DFT results

the ruthenium aluminum boride Ru₃Al₂B₂ in Cmmm, no. 65 was studied in r2SCAN, where its mean Bader basin volume V_Bader of Ru equals 18.0 Å^3, its mean Bader basin volume V_Bader of Al equals 4.8 Å^3 and its mean Bader basin volume V_Bader of B equals 7.1 Å^3.

the strontium rhodium carbide Sr₃RhC₄ in C2/m, no. 12 was studied in r2SCAN, where its mean Bader basin volume V_Bader of Sr equals 18.9 Å^3, its mean Bader basin volume V_Bader of Rh equals 25.1 Å^3 and its mean Bader basin volume V_Bader of C equals 17.0 Å^3.

Within r2SCAN, the magnesium titanium iridium boride MgTi₂Ir₅B₂ in P4/mbm, no. 127 is found to have a mean Bader basin volume V_Bader of Mg of 4.5 Å^3, a mean Bader basin volume V_Bader of Ti of 9.4 Å^3, a mean Bader basin volume V_Bader of Ir of 18.9 Å^3 and a mean Bader basin volume V_Bader of B of 6.0 Å^3.

Within r2SCAN, intermetallic Ti₂WIn in P4/mmm, no. 123 is found to have a mean Bader basin volume V_Bader of Ti of 11.1 Å^3, a mean Bader basin volume V_Bader of W of 23.4 Å^3 and a mean Bader basin volume V_Bader of In of 23.9 Å^3.